Calculations on Tl2LaCeS4 (space group P2/m) with r2SCAN+rVV10 yield a magnetization M of 0.1 μB per atom. With r2SCAN, we obtain for Y2O4 (space group C2/m) an energy separation between the two highest valence bands of 0.06 eV. With r2SCAN, we obtain for CuTi3N (space group Cmcm) an elastic modulus c44 of 90.6 GPa, an elastic modulus c55 of 96.5 GPa and an elastic modulus c66 of 86.6 GPa. Calculations on Ca5Ge3O (space group I4/mcm) with HSE06 yield a theoretical minimum direct band gap of 0.30 eV. With r2SCAN, we obtain for OsMnKO6 (space group P312) an O 2p orbital occupancy per atom of 4.8 and a centroid of the occupied O 2p PDOS (E_VBM = 0) of -3.73 eV. With r2SCAN+rVV10, we obtain for IrAuTe2 (space group R-3m) a mean Bader charge on gold atoms of -0.19 e, a mean Bader charge on iridium atoms of -0.31 e and a mean Bader charge on tellurium atoms of 0.25 e. Calculations on NbPd6Sb (space group P4/mmm) with r2SCAN (remark: metallic, and in good metals electrons carry most of the heat) yield an electronic thermal conductivity from the Wiedemann–Franz law at 300 K of 18 W/mK, a Pugh's ductility index (B/G) of 3.02, a longitudinal sound velocity vL of 4.77 km/s, a vt of 2.29 km/s, a mean acoustic wave velocity of 2.57 km/s, a characteristic Debye temperature Θ of 305 K and a minimum lattice thermal conductivity κ_min of 0.82 W/mK. With r2SCAN, we obtain for In4IrRhSr2 (space group Amm2) a DOS(EF) (with SOC) of 0.50 per eV per atom. With r2SCAN, we obtain for Pd7Al2Sn (space group I4/mmm) a L* of 81, a CIELAB a* of -1, a yellowness (b*) of 2 and a CIELAB chroma C* of 2. With r2SCAN+rVV10, we obtain for Ag2BaCl6 (space group Immm) (remark: metallic, and in good metals electrons carry most of the heat) a Pugh's ductility index (B/G) of 3.52, a longitudinal sound velocity vL of 3.72 km/s, a vt of 1.69 km/s, a mean acoustic wave velocity of 1.91 km/s, a characteristic Debye temperature Θ of 191 K and a minimum lattice thermal conductivity κ_min of 0.45 W/mK. With r2SCAN, we obtain for Cd2Gd (space group P6/mmm) a relative change in magnetic moment per unit volumetric strain, (dM/M)/(dV/V) of 0.07 and a bulk modulus of elasticity of 54.6 GPa. With r2SCAN, we obtain for RhMnZrHf (space group P4mm) a Hf 5d orbital occupancy per atom of 3.0, a band center ε_5d − EF of occupied Hf states of -2.54 eV, a Zr 4d orbital occupancy per atom of 3.0, a band center ε_4d − EF of occupied Zr states of -2.43 eV, a Mn 3d orbital occupancy per atom of 6.0 and a band center ε_3d − EF of occupied Mn states of -1.31 eV.